DFT results

tetragonal intermetallic NiAg<sub>6</sub>Al (space group #123); r2SCAN meta-GGA; density of states N(E) averaged over approximately E<sub>F</sub> ± 0.2 eV: 0.416 states/eV per atom; VRH shear modulus G: 32.51 GPa; VRH Young's modulus: 89.22 GPa; second-order elastic constant C<sub>11</sub>: 135.8 GPa; second-order elastic constant C<sub>12</sub>: 111.2 GPa; second-order elastic constant C<sub>13</sub>: 102.4 GPa
Ta7Cr (space group Pmmm); MS-B86bl; density of states N(E) averaged over approximately E<sub>F</sub> ± 0.2 eV: 1.094 states/eV per atom